r²SCAN gives Al4Sc5Ca (space group P4/mmm, #123) a highest zone-centre vibrational wavenumber excluding the longitudinal-optical (LO) shift of 293 cm^-1, a lowest optical phonon frequency of 76 cm^-1 and an in-phase vibration frequency of Ca and its periodic replicas of 117 cm^-1.
r²SCAN gives RbKI2O6 (space group R3m, #160) a highest zone-centre vibrational wavenumber excluding the longitudinal-optical (LO) shift of 794 cm^-1.
r²SCAN predicts that NiSi8 (space group R3m, #160) has a highest zone-centre vibrational wavenumber excluding the longitudinal-optical (LO) shift of 511 cm^-1, a lowest optical phonon frequency of 52 cm^-1 and an RMS phonon frequency of 340 cm^-1.
r²SCAN predicts that ordered Ga0.5Al0.5H3 (space group R-3, #148) has a highest zone-centre vibrational wavenumber excluding the longitudinal-optical (LO) shift of 1980 cm^-1, a strongest Raman mode frequency of 772 cm^-1, a Raman scattering efficiency of the strongest peak above 50 cm⁻¹ of 1968.7 10⁻⁹ per cm and steradian, a total Raman efficiency S_tot for shifts above 50 cm⁻¹ without LO lines of 2907.6 10⁻⁹ per cm and steradian and a contribution of the strongest Raman mode to the total peak area above 50 cm⁻¹ (without longitudinal optical modes) of 68 %.
r²SCAN gives gamma''-NbNi3 (space group I4/mmm) a highest zone-centre vibrational wavenumber excluding the longitudinal-optical (LO) shift of 243 cm^-1, a lowest optical phonon frequency of 180 cm^-1 and an RMS phonon frequency of 190 cm^-1.
r²SCAN gives Li2LaPd (space group Cmcm) a highest zone-centre vibrational wavenumber excluding the longitudinal-optical (LO) shift of 371 cm^-1, a lowest optical phonon frequency of 42 cm^-1 and an in-phase vibration frequency of La and its periodic replicas of 71 cm^-1.
r²SCAN predicts that Li2ReRuP2 (space group P-4m2) has a highest zone-centre vibrational wavenumber excluding the longitudinal-optical (LO) shift of 388 cm^-1, a lowest optical phonon frequency of 139 cm^-1 and an RMS phonon frequency of 282 cm^-1.
r²SCAN predicts that SrZn5 (space group P6/mmm) has a highest zone-centre vibrational wavenumber excluding the longitudinal-optical (LO) shift of 214 cm^-1, a lowest optical phonon frequency of 94 cm^-1 and an in-phase vibration frequency of Sr and its periodic replicas of 125 cm^-1.
r2SCAN+rVV10 predicts that Ge2ON2 (space group Cmc21, #36) has a highest zone-centre vibrational wavenumber excluding the longitudinal-optical (LO) shift of 911 cm^-1, a frequency of the most intense Raman mode in the 120–400 cm⁻¹ range of 220 cm^-1, a Raman scattering efficiency of the strongest peak in the 120–400 cm⁻¹ range of 354.2 10⁻⁹ per cm and steradian, a total Raman dS/dΩ (non-LO modes, 120–400 cm⁻¹) of 485.7 10⁻⁹ per cm and steradian and a Raman area ratio A_peak/A_total (strongest peak within 120–400 cm⁻¹ over full spectrum) of 63 %.
r²SCAN predicts that MoH2 (space group P63mc) has a highest zone-centre vibrational wavenumber excluding the longitudinal-optical (LO) shift of 1501 cm^-1, a lowest optical phonon frequency of 181 cm^-1 and an in-phase vibration frequency of H and its periodic replicas of 1193 cm^-1.
r2SCAN+rVV10 predicts that cotunnite-type stannous chloride (space group Pnma, #62) has a highest zone-centre vibrational wavenumber excluding the longitudinal-optical (LO) shift of 246 cm^-1, a frequency of the most intense Raman mode in the 120–400 cm⁻¹ range of 202 cm^-1, a Raman scattering efficiency of the strongest peak in the 120–400 cm⁻¹ range of 643.6 10⁻⁹ per cm and steradian, a total Raman dS/dΩ (non-LO modes, 120–400 cm⁻¹) of 1812.0 10⁻⁹ per cm and steradian and a Raman area ratio A_peak/A_total (strongest peak within 120–400 cm⁻¹ over full spectrum) of 19 %.
r²SCAN predicts that CuRuLiSi (space group F-43m, #216) has a highest zone-centre vibrational wavenumber excluding the longitudinal-optical (LO) shift of 481 cm^-1, a lowest optical phonon frequency of 194 cm^-1 and an RMS phonon frequency of 306 cm^-1.
r2SCAN+rVV10 predicts that aluminum antimonate (AlSbO4) (space group I-4, #82) has a highest zone-centre vibrational wavenumber excluding the longitudinal-optical (LO) shift of 904 cm^-1, a frequency of the most intense Raman mode in the 120–400 cm⁻¹ range of 371 cm^-1, a Raman scattering efficiency of the strongest peak in the 120–400 cm⁻¹ range of 205.4 10⁻⁹ per cm and steradian, a total Raman dS/dΩ (non-LO modes, 120–400 cm⁻¹) of 288.5 10⁻⁹ per cm and steradian and a Raman area ratio A_peak/A_total (strongest peak within 120–400 cm⁻¹ over full spectrum) of 48 %.
r²SCAN gives BaN3I (space group P4/nmm, #129) a highest zone-centre vibrational wavenumber excluding the longitudinal-optical (LO) shift of 2212 cm^-1, a frequency of the most intense Raman mode in the 120–400 cm⁻¹ range of 173 cm^-1, a Raman scattering efficiency of the strongest peak in the 120–400 cm⁻¹ range of 134.4 10⁻⁹ per cm and steradian, a total Raman dS/dΩ (non-LO modes, 120–400 cm⁻¹) of 134.4 10⁻⁹ per cm and steradian and a Raman area ratio A_peak/A_total (strongest peak within 120–400 cm⁻¹ over full spectrum) of 16 %.
r²SCAN gives HfNiH3 (space group Cmcm) a highest zone-centre vibrational wavenumber excluding the longitudinal-optical (LO) shift of 1365 cm^-1, a lowest optical phonon frequency of 91 cm^-1 and an in-phase vibration frequency of H and its periodic replicas of 1109 cm^-1.
r²SCAN gives NaAu4In4 (space group I422) a highest zone-centre vibrational wavenumber excluding the longitudinal-optical (LO) shift of 187 cm^-1 and a lowest optical phonon frequency of -21 cm^-1.
r²SCAN gives RuLi4 (space group I4/mmm, #139) a highest zone-centre vibrational wavenumber excluding the longitudinal-optical (LO) shift of 533 cm^-1 and a lowest optical phonon frequency of -208 cm^-1.
r²SCAN gives Tl2Li6P (space group Cmmm, #65) a highest zone-centre vibrational wavenumber excluding the longitudinal-optical (LO) shift of 464 cm^-1, a lowest optical phonon frequency of 45 cm^-1 and an RMS phonon frequency of 264 cm^-1.
r2SCAN+rVV10 predicts that cesium hexafluorotitanate (Cs2TiF6) (space group Fm-3m, #225) has a highest zone-centre vibrational wavenumber excluding the longitudinal-optical (LO) shift of 594 cm^-1, a frequency of the most intense Raman mode in the 120–400 cm⁻¹ range of 280 cm^-1, a Raman scattering efficiency of the strongest peak in the 120–400 cm⁻¹ range of 45.1 10⁻⁹ per cm and steradian, a total Raman dS/dΩ (non-LO modes, 120–400 cm⁻¹) of 45.1 10⁻⁹ per cm and steradian and a Raman area ratio A_peak/A_total (strongest peak within 120–400 cm⁻¹ over full spectrum) of 36 %.
r²SCAN predicts that YAgO2 (space group R-3m) has a highest zone-centre vibrational wavenumber excluding the longitudinal-optical (LO) shift of 609 cm^-1, a frequency of the most intense Raman mode in the 120–400 cm⁻¹ range of 372 cm^-1, a Raman scattering efficiency of the strongest peak in the 120–400 cm⁻¹ range of 137.5 10⁻⁹ per cm and steradian, a total Raman dS/dΩ (non-LO modes, 120–400 cm⁻¹) of 137.5 10⁻⁹ per cm and steradian and a Raman area ratio A_peak/A_total (strongest peak within 120–400 cm⁻¹ over full spectrum) of 74 %.
r²SCAN gives β-SrCN2 (space group R-3m) a highest zone-centre vibrational wavenumber excluding the longitudinal-optical (LO) shift of 2040 cm^-1, a frequency of the most intense Raman mode in the 120–400 cm⁻¹ range of 233 cm^-1, a Raman scattering efficiency of the strongest peak in the 120–400 cm⁻¹ range of 437.6 10⁻⁹ per cm and steradian, a total Raman dS/dΩ (non-LO modes, 120–400 cm⁻¹) of 437.6 10⁻⁹ per cm and steradian and a Raman area ratio A_peak/A_total (strongest peak within 120–400 cm⁻¹ over full spectrum) of 79 %.
r²SCAN gives PdSrGe3 (space group I4mm, #107) a highest zone-centre vibrational wavenumber excluding the longitudinal-optical (LO) shift of 218 cm^-1, a lowest optical phonon frequency of 96 cm^-1 and an in-phase vibration frequency of Sr and its periodic replicas of 106 cm^-1.
r²SCAN predicts that AlH6P3O6 (space group R-3, #148) has a highest zone-centre vibrational wavenumber excluding the longitudinal-optical (LO) shift of 2500 cm^-1, a frequency of the most intense Raman mode in the 700–1400 cm⁻¹ range of 1119 cm^-1, a Raman scattering efficiency of the strongest peak in the 700–1400 cm⁻¹ range of 71.3 10⁻⁹ per cm and steradian, a total Raman dS/dΩ (non-LO modes, 700–1400 cm⁻¹) of 176.6 10⁻⁹ per cm and steradian and a Raman area ratio A_peak/A_total (strongest peak within 700–1400 cm⁻¹ over full spectrum) of 12 %.
r2SCAN+rVV10 predicts that AlSCl (space group P21/c, #14) has a highest zone-centre vibrational wavenumber excluding the longitudinal-optical (LO) shift of 543 cm^-1, a frequency of the most intense Raman mode in the 120–400 cm⁻¹ range of 287 cm^-1, a Raman scattering efficiency of the strongest peak in the 120–400 cm⁻¹ range of 264.6 10⁻⁹ per cm and steradian, a total Raman dS/dΩ (non-LO modes, 120–400 cm⁻¹) of 380.4 10⁻⁹ per cm and steradian and a Raman area ratio A_peak/A_total (strongest peak within 120–400 cm⁻¹ over full spectrum) of 47 %.